| Crystal | Space group | Case | Theory | Result |
|---|---|---|---|---|
| IrRu$_{5}$ | Cmmm, no. 65 | P = 6 GPa | GGA-PBEsol | cell volume per atom 13 Å^3/atom |
| Ni3In2Se2 | R-3m | - | r²SCAN | enthalpy of formation -0.4 eV/atom |
| AsOF | P2$_{1}$, no. 4 | relaxed from P1 | SevenNet-0+D3(BJ) (machine-learned potential) | modulus of rigidity (Hill average) 8.81 GPa; E$_{VRH}$ 21.55 GPa; relative total energy (P21 phase taken as zero) 0.00 meV/atom; ν$_{H}$ 0.223 |
| LuInH$_{4}$F$_{2}$ | I4/mmm, no. 139 | - | GGA-PBEsol | conduction-band effective mass 0.32 mₑ |
| Ru$_{5}$RhPt$_{2}$ | P3m1, no. 156 | - | MACE-MPA-0 (machine-learned potential) | cell volume per atom 14 Å^3/atom |
| SrLaGa$_{8}$ | C2/m, no. 12 | - | GGA-PBEsol | density of states N(E) averaged over approximately E$_{F}$ ± 0.2 eV 0.299 states/eV per atom |
| RuNiCoGa | F$\bar{4}$3m, no. 216 | - | r²SCAN+rVV10 | cell volume per atom 12 Å^3/atom |
| Pd2S | P63/mmc | - | GGA-PBEsol | cell volume per atom 15 Å^3/atom |
| LiMgSeH | R$\bar{3}$m, no. 166 | - | GGA-PBEsol | harmonic mean of the directional hole effective masses 0.679 mₑ |
| Y3Sc3Ga2N8 | R3m | - | r²SCAN | harmonic mean of the directional hole effective masses 0.615 mₑ |
| Ti$_{4}$CoNi$_{3}$ | Cm, no. 8 | ordering with Cm symmetry, 25% of pairs unlike | r²SCAN | cell volume per atom 13 Å^3/atom |
| MnSiAl$_{2}$ | I4/mmm, no. 139 | - | r²SCAN | magnetic moment per atom 0.7 Bohr magnetons per atom |